ordered In0.25Al0.75, (0001)-oriented film, about 8 Å thick, with yttrium in place of the outermost indium / DFT (PBE) / work function: 3.50 eV
rhombohedral Fe-Pd compound FePd(11-20) surface [R-3m], t_film = 9.5 Å / DFT (PBEsol) / work function: 4.16 eV